Computed values

| Formula | Space group | Functional | Remark | Orientationally averaged effective hole mass (harmonic average) [m_0] |
|---|---|---|---|---|
| Sr2TiSnO6 | I4/m | GLLB-SC | doubtful | 2.066 |